Calculated properties

| Compound | Space group | Case | experiment | Method | Calculated energy band gap [eV] |
|---|---|---|---|---|---|
| Pt4GeHf | P-6m2 | - | - | GGA-PBEsol | 0.0 |
| ferroelectric NaNO₂ | - | +0.8% uniaxial strain along [010] | unstrained NaNO2 (Imm2): optical gap 3.14 eV (single crystal, 298 K, approximate, optical absorption edge) | HSE06@PBE | 4.4 |